DFT results

| crystal | space group | theory | heat of formation [eV/atom] |
|---|---|---|---|
| Bi4O4BrCl3 | I4mm | PBE+D3(BJ) | -1.37 |